Calculated properties

| Crystal | Space group | System | Functional | Remark | Electron affinity (EA) [eV] | lab value |
|---|---|---|---|---|---|---|
| LuKO2(11-20) surface | R-3m | 8.4 Å film | PBEsol | - | 1.45 | - |
| BSe | P-3m1 | sheet, 1 layer | r2SCAN+D4 | - | 2.62 | - |
| MgCa2O3(010) surface | Immm | 11.6 Å film | HSE06 | - | 0.94 | - |
| ULi4O5(110) surface | I4/m | 4.7 Å film | PBEsol+SOC | - | 3.20 | - |
| Cd2MgS2Te(11-20) surface | P3m1 | 8.5 Å film | PBEsol+D3 | - | 3.71 | - |
| ordered InAs0.8Sb0.2(100) surface | Imm2 | 4.4 Å film | PBEsol | - | 3.65 | - |
| Zn2HgSSe2(010) surface | Imm2 | 4.0 Å film | r2SCAN | - | 3.71 | - |
| BaGeAs2(110) surface | I-42d | 10.5 Å film | r2SCAN+D3(BJ)-ATM | - | 3.08 | - |
| K2MnH6 | Fm-3m | (110) surface, 11.4 Å film | LDA | - | 4.12 | - |
| GaAs | P42/mnm | (100) surface, 13.8 Å film | HSEsol | - | 3.93 | GaAs (F-43m): electron affinity 4 eV (single crystal, (100) face, photoemission yield spectroscopy) |
| Hg2BeTe3(100) surface | Cmc2_1 | 19.6 Å film | HSE06 | - | 3.77 | - |
| Zn2OSe(110) surface | I-42d | 3.6 Å film | PBEsol | - | 3.60 | - |
| GaInSe3(010) surface | Cc | 17.9 Å film | r2SCAN+D3(BJ)-ATM | - | 4.52 | - |
| SnHf2S6 | - | v_Hf⁰ in a sheet, 36-atom cell | HSE06 | - | 5.43 | - |
| BiSbSe2Te | R3m | sheet, 2 layers | PBEsol+D3 | doubtful | 4.61 | - |
| ZnSrOTe(100) surface | Cmc2_1 | 6.4 Å film | r2SCAN | - | 2.35 | - |